Simulation summary

When a neutral Ca vacancy in CsCaN3O6 (R3) (44-atom cell) is calculated with HSE06, the calculated largest gap near EF is 2.565 eV, the calculated energy of the lowest unoccupied state relative to the highest occupied state is 0.737 eV, the net μ_spin per cell is 2 Bohr magnetons and the largest local magnetic moment (spin contribution) is 0.166 Bohr magnetons.
When Sc3Ni3LiZn2Al3 (Imm2, #44) is calculated with HSE06, the E_f is -0.50 eV atom⁻¹.
When Ge substituting for As (site 1 of 2) in Ba8AgAs5 (I-4) (5% Ge) is calculated with HSE06, the calculated energy of the lowest unoccupied state relative to the highest occupied state is 0.764 eV and the net μ_spin per cell is 1 Bohr magnetons.
When yttrium incorporated on the tin sublattice (YSn) in manganese distannide (I4/mcm, #140) (site fraction 1/16) is calculated with r2SCAN, the a is 6.785 Å, the unit-cell edge length c is 5.677 Å, the average bond length at the dopant site (15 nearest neighbors) is 3.315 Å and the lattice volume change on a per-atom basis is 1.466 %.
When scandium incorporated on the zirconium sublattice (ScZr) in zirconium monosulfide (P4/nmm, #129) (site fraction 1/16) is calculated with LDA (remark: doubtful: it includes the strain energy of another functional's geometry), the ΔE_sub is -0.74 eV.
We ran PBEsol on a neutral vacancy on the rhenium sublattice (VRe) in Rb2ReFCl5 (I4mm, #107) (calculated in a cell of 36 atoms) and found that its net μ_spin per cell is 5 Bohr magnetons and its largest local magnetic moment (spin contribution) is 0.945 Bohr magnetons.
When rhodium incorporated on the tantalum sublattice (RhTa) in orthorhombic lanthanum orthotantalate (12.5% Rh doping) is calculated with r2SCAN+rVV10, the net μ_spin per cell is 2 Bohr magnetons and the largest local magnetic moment (spin contribution) is 0.933 Bohr magnetons.
When Mg8S6TeSe (I-42m, #121) is calculated with r2SCAN, the average volume per atom is 24.2 Å3/atom.
We ran r2SCAN on Pd substituting for Ni (next to 6 Al and 6 Ni) in Ni5Al3 (Cmmm) (1 in 20) and found that its a is 6.632 Å, its cell length b is 7.419 Å, its unit-cell edge length c is 3.740 Å, its average bond length at the dopant site (12 nearest neighbors) is 2.592 Å and its lattice volume change on a per-atom basis is 1.419 %.
We ran LDA on Sn substituting for Nb (4-fold site) in Nb3Si2 (P4/mbm) (1 in 18) and found that its density of states within about 0.4 eV of the Fermi energy is 0.530 states/eV per atom.
We ran BEEF-vdW on Sc5Ti3As8 (Cm, #8) (remark: doubtful: it includes the strain energy of another functional's geometry) and found that its mixing enthalpy with respect to P63/mmc ScAs and P63/mmc TiAs is 36.19 meV per atom.
When RhNi2Te6(10-10) surface (P-31m, #162) (t_film = 17.5 Å) is calculated with r2SCAN+rVV10, the surface formation energy is 0.85 J m⁻².
We ran LDA on bromine incorporated on the sulfur sublattice (BrS) (site 2 of 3) in Ta2PdS6 (C2/m, #12) (site fraction 1/18) and found that its density of states within about 0.4 eV of the Fermi energy is 0.172 states/eV per atom.
When Pb8S5Se3 (Cm) is calculated with AM05, the calculated largest gap near EF is 0.379 eV and the calculated energy of the lowest unoccupied state relative to the highest occupied state is 0.379 eV.
We ran r2SCAN on Ta2CoNi5Al4 (I4/mmm, #139) and found that its calculated E_gap is 0.00 eV.
When Zr substituting for Y in CrB-type YSi (Cmcm) (1 in 16) is calculated with PBEsol, the ΔE_sub is 0.16 eV.